First-principles data

compound, space group, case, theory, remark, result
baddeleyite (ZrO2), -, pair made of nitrogen substituting for oxygen and niobium substituting for zirconium, HSE06, N_O–Nb_Zr(+6) may not be converged; shallow levels aren't counted, highest stable charge state 6 e
HfZr3O8, #121, native hafnium interstitial, HSE06, further charges may be stable, photoluminescence linewidth at 300 K for recombination of a valence-band hole with the defect in charge state +3 0.58 eV
Sc2RuAu(100) surface, #123, "terminated by half a layer of RuAu, with 2 Sc beneath", r²SCAN, -, isotropic surface stress f (tensile positive) 0.7 N/m
CaB4S7, Pmn21, "S vacancy, site 4b at 0.12 0.33 0.47", r2SCAN with HSE06 band edges, further charges may be stable, E(2+/0) - E_VBM 2.12 eV; E_CBM - E(2+/0) 1.65 eV; E(0/1-) - E_VBM 2.25 eV; E_CBM - E(0/1-) 1.52 eV; E(1-/2-) - E_VBM 2.63 eV; E_CBM - E(1-/2-) 1.14 eV
CuGaTeSe(110) surface, #9, "Se-terminated, with Ga, Se and Ga beneath, from the bulk band edges", HSE06, -, electron affinity (EA) 4.2 eV
alpha-PbO2-type SnO2, -, fluorine substituting for oxygen, DD-RSH-CAM, -, E(1+/0) - E_VBM 4.29 eV; E_CBM - E(1+/0) 0.02 eV
La3Ni2P2N3(101) surface, #139, "terminated by half a layer of N, with La and Ni beneath", r²SCAN, -, work function 2.8 eV
Hf3Si(111) surface, #221, "Hf3Si-terminated, with Hf3Si beneath", r²SCAN, -, γ_surf 1.7 J/m^2
theta-TaN, P-6m2, dilute Ti solute on Ta's site, r²SCAN, -, ΔH_soln (at solute saturation) 0.58 eV; relaxation volume ΔV_rel -1.8 Å³ per solute atom
Ba2MgBi2, #36, "bismuth vacancy defect, Wyck. 4a, frac. coords. 0 0.44 0.79, most defect-favoring growth limit", r2SCAN+rVV10 with HSE06 band edges, -, formation energy in the +2 charge state with the Fermi level at the valence band maximum 0.33 eV; formation energy in the +1 charge state with the Fermi level at the valence band maximum 0.74 eV; formation energy in the 0 charge state with the Fermi level at the valence band maximum 1.65 eV; formation energy in the -1 charge state with the Fermi level at the valence band maximum 2.93 eV
La3ZnGaSe7, #173, zinc-on-gallium antisite defect, HSE06, -, E(1+/1-) - E_VBM 0.37 eV; E_CBM - E(1+/1-) 2.08 eV
MnCr2Te6, C2/m, -, r2SCAN+rVV10, -, exfoliation energy (E_exf) 25.1 meV Å⁻²; E_exf 108 meV per atom; exfoliation energy E_exf with the layer frozen at its bulk geometry 31.4 meV Å⁻²; E_exf (lower-energy stacking) 25.5 meV Å⁻²; monolayer density of states at the Fermi level 0.30 per eV per atom